Calculated properties

transition-state theory on rev-vdW-DF2//r2SCAN+rVV10 run on amorphous Si3N4, surface groups: 4.3 NH2/nm² + 4.3 NH/nm², reaction [C5H7O2]* + Ru(EtCp)(dmpd) → dmpd* + [C5H7O2]Ru(EtCp) (Ru(EtCp)(dmpd) = (2,4-dimethylpentadienyl)(ethylcyclopentadienyl)ruthenium) at a full inhibitor layer of acetylacetone (enol) (bound by Hacac + NH2* → C5H7O2* + NH3; 3.4 per nm²), supercell area 1.16 nm², p_gas = 10 Pa (remark: not checked against measurements; a structure isn't fully relaxed; from a constrained structure, not a true saddle; its edge-sharing tetrahedra may be unusually reactive; one patch of a glass that a learned potential made; the final products' energy is unknown; the slab has a lower form; with estimated vibrations) finished: log10 of the net rate per site in s⁻¹, ignoring competing reactions (150 °C) = -90.7, log10 of the net rate per site in s⁻¹, ignoring competing reactions (250 °C) = -73.5, log10 of the net rate per site in s⁻¹, ignoring competing reactions (350 °C) = -61.8
HSE06 hybrid DFT run on O_3≡Si• defect near the SiO2/Si(001) interface (model 2), 2.6 Å into the amorphous SiO2 from interface 1, total charge 0, reaction: Si• + NH3 → Si-NH2 + H (remark: one path at one site in one model; the released atom ends up bonded, not free; an end point may not be fully relaxed; not checked against measurements) finished: energy of the initial state relative to the neutral dangling bond alone and NH3 in the gas = 0.47 eV
rev-vdW-DF2 run on COOH* on Cu(111) (remark: this method missed its lab check) finished: formation energy (against H2O(g), CH4(g) and H2(g)) = 2.14 eV
HSE06 on r2SCAN geometries run on am-InGaZnO4, O atom (bonded to 1 In, 2 Ga and 1 Zn; 3.11 Å from the defect) at an O vacancy (charge 0; the missing O was bonded to 3 In and 1 Ga; nearest metals In at 1.9 Å, In at 2.0 Å, In at 2.5 Å, Ga at 2.5 Å and Ga at 2.9 Å) (remark: such values missed their lab check; a learned potential made the glass) finished: quadrupole coupling C_Q of ¹⁷O = -2.08 MHz
PBE0-D3(BJ) run on gaseous GeCl4(OMe2) finished: Ge-Cl distance (centre to ligand) = 2.115 Å, Ge-O distance (centre to ligand) = 3.304 Å, intrinsic atomic orbital charge on the central Ge = 1.03 e, Bader charge on the central Ge = 2.00 e
HSE06 ΔSCF on r2SCAN geometries run on amorphous InGaZnO_x (In/Ga/Zn molar ratio 2/2/1), In atom (with a share of the trapped electrons; neighbours O at 2.10, 2.33, 2.44 and 2.46 Å; nearest metal Zn at 2.66 Å; 3.22 Å from the defect) at interstitial H (charge -1; as a hydroxyl; nearest metals In at 2.5 Å, Zn at 2.5 Å, In at 2.9 Å, Zn at 3.0 Å and In at 3.2 Å) (remark: not checked against measurements; a learned potential made the glass; metals trap two of the electrons, and in HSE06 such forms are almost never as stable as charge +1; includes a lasting rearrangement of the glass; without the cell's charged background, about 0.2 eV higher per unit of positive charge) finished: core-level In 3d binding-energy shift (relative to its element's mean in the defect-free film) = -0.53 eV
ωB97X-D3(BJ) run on gaseous V(NMe2)3⁻, quartet, anion of: tris(dimethylamido)vanadium finished: zero-point energy = 6.546 eV
harmonic transition-state theory on RPBE//rev-vdW-DF2 run on cyclo[C(CHCH)CHCHCHCH](ads) + O(ads) → cyclo[C(CHCH)CCHCHCH](ads) + OH(ads) on Ir(211) finished: log10 of the forward rate constant in s⁻¹ (200 °C, per site at unit coverages) = -7.3, log10 of the forward rate constant in s⁻¹ (300 °C, per site at unit coverages) = -3.7, log10 of the forward rate constant in s⁻¹ (400 °C, per site at unit coverages) = -1.2, log10 of the backward rate constant in s⁻¹ (300 °C, per site at unit coverages) = -0.5